{"formula": "CaF2", "sg": "Fm-3m", "case": "vacancy of Ca next to interstitial H, in its lowest form at each charge", "xc": "r2SCAN", "remark": "not checked against measurements", "relaxation volume at charge -1, Fermi level at the top of the valence band [Å3]": 8.7, "relaxation volume at charge -1, Fermi level at the bottom of the conduction band [Å3]": -2.1, "lower bound over defect orientations of the formation energy change per unit tensile biaxial strain in the (001) plane, charge -1, Fermi level at VBM [meV/%]": -102, "upper bound over defect orientations of the formation energy change per unit tensile biaxial strain in the (001) plane, charge -1, Fermi level at VBM [meV/%]": -54, "strain sensitivity of the defect formation energy under [110] uniaxial tensile stress, signed minimum over orientations (q = -1, Fermi level at VBM) [meV/%]": -30, "strain coefficient of the formation energy (tension positive) for uniaxial loading along [110] with free lateral relaxation, most positive over orientations, charge -1, Fermi level at EV [meV/%]": -14}
{"formula": "a-Al2O3 (7.2 OH/nm²)", "case": "reaction O-H* + MoO2Cl2 → O-MoO2Cl* + HCl at a full inhibitor layer of hexafluoroacetylacetone (enol) (bound by Hhfac + OH* → C5HO2F6* + H2O; 2.7 per nm²), less one molecule per cell,, 1.11 nm² slab cell, gas phase at 10 Pa", "xc": "transition-state theory on r2SCAN+rVV10", "remark": "not checked against measurements; one patch of a glass that a learned potential made; the slab has a lower form; with estimated vibrations", "Arrhenius activation energy Ea with the adsorbed state as initial state, T = 400 °C [eV]": 0.65, "log10 of the first-order pre-exponential factor for reaction of the adsorbed species in s⁻¹ at 400 °C": 13.2, "log10 of the rate constant from the adsorbed state in s⁻¹ at 400 °C": 8.4, "common logarithm of the rate coefficient for the reverse process (per second) at 400 °C": 11.3, "log10 of the reactive sticking probability at 400 °C": -5.3}
{"formula": "the second intermediate in the aqueous cleavage of the Si-Si bond of Si(SiH3)2(OH)-SiH3 (a cluster model of silicon) by HF", "case": "4 further explicit waters, etchant at 1 mol/L, associative path; at this point: with the bond broken and a new group on the center", "xc": "B3LYP-D4/C-PCM", "Si–Si(leaving group) distance [angstrom]": 4.149, "new-bond length d(Si–F) [angstrom]": 1.657, "∠(new ligand–central atom–leaving group) [deg]": 103}
{"formula": "H-passivated Si(100)-2×1 with each dimer atom bonded to one H", "case": "(dimethylamino)trimethylsilane adsorbed, 1.18 nm² surface unit cell", "xc": "transition-state theory on r2SCAN+rVV10", "remark": "not checked against measurements", "base-10 logarithm of the rate constant for desorption of the intact molecule in s⁻¹ at 150 °C": 12.8}
{"formula": "clean (110) surface of molybdenum", "case": "reaction MoCl5 → MoCl4* + Cl* at a full inhibitor layer of pyrrole (bound by pyrrole → C4H4N* + ½ H2; 4.6 per nm²), less one molecule per cell,, 1.54 nm² surface unit cell", "xc": "optB88-vdW//r2SCAN+rVV10", "remark": "not checked against measurements; other bonds change too; the inhibitors move aside, over an unknown barrier", "ΔEr for forming the adsorbed products from the non-interacting reactants [eV]": -3.18}
{"formula": "In-Ga-Zn oxide (amorphous, 2:1:3 metal atomic ratio)", "case": "O atom (bonded to 1 In, 1 Ga and 2 Zn; 3.54 Å from the defect) at interstitial H (charge +1; as a hydroxyl; nearest metals Zn at 2.4 Å, Zn at 2.4 Å, In at 2.7 Å, In at 2.8 Å and In at 2.8 Å)", "xc": "r2SCAN", "remark": "such values missed their lab check; a learned potential made the glass", "C_Q(¹⁷O) [MHz]": -2.70, "ηQ": 0.73}
{"formula": "In-Ga-Zn oxide (amorphous, 5:1:6 metal atomic ratio)", "case": "O atom (neighbours Zn at 1.98 Å (which has 5 O), Zn at 1.99 Å (5 O), Zn at 2.00 Å (5 O), In at 2.12 Å (5 O)), sample 4, generated by quenching, no defect introduced, smeared by 1 eV, energy axis anchored to the peak position measured for ZnO", "xc": "r2SCAN with half a core hole", "remark": "such values missed their lab check; a learned potential made the glass", "position of the 5th of 5 absorption peaks at the O K edge [eV]": 546.6}
{"formula": "a-SiO2 (4.1 OH/nm²)", "case": "reaction [C4H12NSi]* + Mo(C6H6)2 → [C4H12NSi]Mo(C6H6)* + C6H6 at a full inhibitor layer of bis(dimethylamino)dimethylsilane (bound by SiMe2(NMe2)2 + H* → SiC4H12N* + C2H7N; 2.1 per nm²), 1.45 nm² slab cell, gas phase at 10 Pa", "xc": "transition-state theory on optB88-vdW//r2SCAN+rVV10", "remark": "not checked against measurements; from a constrained structure, not a true saddle; one patch of a glass that a learned potential made; the slab has a lower form; with estimated vibrations", "Arrhenius activation energy Ea with the adsorbed state as initial state, T = 250 °C [eV]": 1.82, "log10 of the rate constant from the adsorbed state in s⁻¹ at 250 °C": -5.5}
{"formula": "am-InGaZnO4", "case": "O atom (bonded to 1 In and 2 Ga; 3.66 Å from the defect) at an O vacancy (charge 0; the missing O was bonded to 1 In, 1 Ga and 1 Zn; nearest metals Ga at 1.8 Å, In at 2.1 Å, Zn at 2.4 Å, Ga at 2.8 Å and Ga at 3.2 Å)", "xc": "r2SCAN", "remark": "not checked against measurements; a learned potential made the glass; it may ionize in a larger cell; with the core hole its sign may differ", "initial-state chemical shift of the O 1s binding energy from its mean in the defect-free film [eV]": 0.13, "O 1s binding energy shift in the initial-state approximation, relative to the same atom without the defect [eV]": -0.11}
{"formula": "clean AlN(10-10)", "case": "Cl atom (bonded to Al of the surface) of reacted BCl3 (split into BCl2 (on Al and N) and Cl (on Al)), θ = 1.08 nm⁻²", "xc": "r2SCAN ΔSCF on r2SCAN+rVV10 geometries", "remark": "its lab check passed, but had no case like this; other products may be lower", "binding energy Eb of the chlorine 2p3/2 level with respect to the vacuum level of the surface without adsorbates (calibrated to one measured line) [eV]": 202.96}
{"formula": "zinc monoxide (ZnO)", "case": "vacancy-assisted diffusion of substitutional lithium on zinc sites, path: the lowest for long-range travel within one plane, charge -3", "xc": "r2SCAN", "remark": "the pair may not be bound; a rival form or path lies close; a loosely converged saddle; it may have changed its form; not checked against measurements", "Em under [100] uniaxial stress at +1% strain (most favourable orientation) [eV]": 1.043}
{"formula": "amorphous In-Ga-Zn oxide (In:Ga:Zn = 2:1:2)", "case": "O atom (bonded to 1 In and 2 Ga; 2.96 Å from the defect) at an O vacancy holding one H (charge -1; as H on metal; the missing O was bonded to 1 In, 1 Ga and 1 Zn; nearest metals Ga at 1.9 Å, Zn at 1.9 Å, In at 2.2 Å, In at 3.5 Å and Ga at 3.5 Å)", "xc": "LAK on r2SCAN geometries", "remark": "such values missed their lab check; a learned potential made the glass; it may ionize in a larger cell; metals trap two of the electrons, and in HSE06 such forms are almost never as stable as charge +1", "C_Q(¹⁷O) [MHz]": -3.27}
{"formula": "Pt in place of one Co atom in the top plane of the ferromagnetic Co(0001) surface", "xc": "r2SCAN+rVV10 on rescaled rev-vdW-DF2 geometries", "remark": "the same calculation in rev-vdW-DF2 missed its lab check on pure metals", "Pt-for-Co substitutional energy E_subst (reference states: pure solid Pt, pure ferromagnetic solid Co) [eV]": -0.81, "ΔE_seg (this site minus the equivalent site at 4.0 Å depth) [eV]": -0.62}
{"formula": "Al(CH3)Cl2(ads) on Al3Sc(111) with Al/Sc termination", "xc": "rev-vdW-DF2", "maximum Al-Cl bond length within the adsorbate [angstrom]": 2.42}
{"formula": "free-standing 1T-SnSe2 monolayer with Mg at the Sn site", "xc": "rev-vdW-DF2", "remark": "one charge is never the lowest in HSE06 (negative U); such values missed their lab check", "(0/-) CTL above the VBM [eV]": 0.95, "(0/-) CTL below the CBM [eV]": -0.24, "(0/-1) transition level referenced to vacuum [eV]": -5.22, "(-/2-) CTL above the VBM [eV]": 1.01, "(-/2-) CTL below the CBM [eV]": -0.30, "(-1/-2) transition level referenced to vacuum [eV]": -5.16}
{"formula": "AlAu2Sc", "sg": "Fm-3m", "case": "at the r2SCAN equilibrium geometry", "xc": "LAK", "average carrier speed at the Fermi level [×10⁵ m/s]": 8.44}